BaAg2Ge3 (P6/mmm)
functional: PBEsol
remark: without LO-TO splitting
highest phonon wavenumber at q = 0 (without LO–TO splitting): 192 cm-1